Simulation summary

We ran r²SCAN, with independent particles on CrAlB (Cmcm, #63) and found that its optical constant k of the film at 193 nm is 2.68, its Re(ñ) of the film at 193 nm is 1.81 and its film thickness required to reach an optical density of 3 at 193 nm is 40 nm.

When BiCdO2I (Pnma, #62) is calculated with r²SCAN with the gap of HSE06, with independent particles, the optical constant k of the film at 193 nm is 1.52 and the Re(ñ) of the film at 193 nm is 2.32.

We ran r²SCAN, with independent particles on TaCo4Ga3 (R-3m, #166) and found that its optical constant k of the film at 193 nm is 2.49, its Re(ñ) of the film at 193 nm is 2.01 and its film thickness required to reach an optical density of 3 at 193 nm is 42 nm.

When Ca2Al3C4 (R-3m) is calculated with r²SCAN with the gap of HSE06, with independent particles, the optical constant k of the film at 193 nm is 1.49 and the Re(ñ) of the film at 193 nm is 2.60.

When Ca2LuTaN4 (P2/c, #13) is calculated with r²SCAN with the gap of HSE06, with independent particles, the optical constant k of the film at 193 nm is 1.03 and the Re(ñ) of the film at 193 nm is 2.43.

We ran r²SCAN, with independent particles on Y4TaN5 (I4, #79) and found that its optical constant k of the film at 193 nm is 1.24, its Re(ñ) of the film at 193 nm is 2.38 and its film thickness required to reach an optical density of 3 at 193 nm is 84 nm.

We ran r²SCAN+rVV10 with the gap of HSE06, with independent particles on ordered CsInTe0.5S1.5 (Cm, #8) and found that its optical constant k of the film at 193 nm is 1.53 and its Re(ñ) of the film at 193 nm is 2.14.

We ran r²SCAN with the gap of HSE06, with independent particles on Li2BaGeS4 (I-42m, #121) and found that its optical constant k of the film at 193 nm is 1.09 and its Re(ñ) of the film at 193 nm is 2.88.

We ran r²SCAN, with independent particles on SrLaOs2Ir2Si4 (P4mm, #99) and found that its optical constant k of the film at 193 nm is 1.82, its Re(ñ) of the film at 193 nm is 2.03 and its film thickness required to reach an optical density of 3 at 193 nm is 58 nm.

When Co6GaP2 (P-62m, #189) is calculated with r²SCAN, with independent particles, the optical constant k of the film at 193 nm is 1.90, the Re(ñ) of the film at 193 nm is 1.89 and the film thickness required to reach an optical density of 3 at 193 nm is 56 nm.

When Nb4MoGaSn2 (I4/mcm, #140) is calculated with r²SCAN, with independent particles, the optical constant k of the film at 193 nm is 2.03, the Re(ñ) of the film at 193 nm is 1.99 and the film thickness required to reach an optical density of 3 at 193 nm is 52 nm.

We ran r²SCAN, with independent particles on BeTa4Se4S4 (F-43m) and found that its optical constant k of the film at 193 nm is 2.46, its Re(ñ) of the film at 193 nm is 2.58 and its film thickness required to reach an optical density of 3 at 193 nm is 41 nm.

We ran r²SCAN with the gap of HSE06, with independent particles on KBa11Ru4H24O3F (P4/m, #83) and found that its optical constant k of the film at 193 nm is 1.23 and its Re(ñ) of the film at 193 nm is 2.20.

When Sn2Ta2O7 (P2_1, #4) is calculated with r²SCAN with the gap of HSE06, with independent particles, the optical constant k of the film at 193 nm is 1.45 and the Re(ñ) of the film at 193 nm is 2.89.

We ran r²SCAN+rVV10 with the gap of HSE06, with independent particles on ordered RbInTe0.5S1.5 (C2/c, #15) and found that its optical constant k of the film at 193 nm is 1.68 and its Re(ñ) of the film at 193 nm is 2.28.

We ran r²SCAN, with independent particles on WReB (P4/mbm, #127) and found that its optical constant k of the film at 193 nm is 2.38, its Re(ñ) of the film at 193 nm is 2.17 and its film thickness required to reach an optical density of 3 at 193 nm is 44 nm.

We ran r²SCAN, with independent particles on BaRu2Si2 (Fddd, #70) and found that its optical constant k of the film at 193 nm is 1.57, its Re(ñ) of the film at 193 nm is 1.81 and its film thickness required to reach an optical density of 3 at 193 nm is 68 nm.

We ran r²SCAN, with independent particles on TiZn2Sn (P4/mmm) and found that its optical constant k of the film at 193 nm is 2.84, its Re(ñ) of the film at 193 nm is 0.90 and its film thickness required to reach an optical density of 3 at 193 nm is 39 nm.

We ran r²SCAN with the gap of HSE06, with independent particles on Ge4SiO4Te2Se4 (I-4, #82) and found that its optical constant k of the film at 193 nm is 1.38 and its Re(ñ) of the film at 193 nm is 2.30.

We ran r²SCAN+U with the gap of HSE06, with independent particles on ordered CuTa0.5Nb0.5O3 (C2/m, #12) and found that its optical constant k of the film at 193 nm is 1.38 and its Re(ñ) of the film at 193 nm is 2.13.

When Y2Ir3Ge5 (P4/mnc) is calculated with r²SCAN, with independent particles, the optical constant k of the film at 193 nm is 2.38, the Re(ñ) of the film at 193 nm is 2.02 and the film thickness required to reach an optical density of 3 at 193 nm is 44 nm.

When InN (Pa-3, #205) is calculated with r²SCAN, with independent particles, the optical constant k of the film at 193 nm is 1.34 and the Re(ñ) of the film at 193 nm is 2.05.

We ran r²SCAN with the gap of HSE06, with independent particles on Zn5Sn3VN9 (P2_1, #4) and found that its optical constant k of the film at 193 nm is 1.39 and its Re(ñ) of the film at 193 nm is 2.25.

When Hg4As6O11 (C2/c, #15) is calculated with r²SCAN+rVV10 with the gap of HSE06, with independent particles, the optical constant k of the film at 193 nm is 1.27 and the Re(ñ) of the film at 193 nm is 2.05.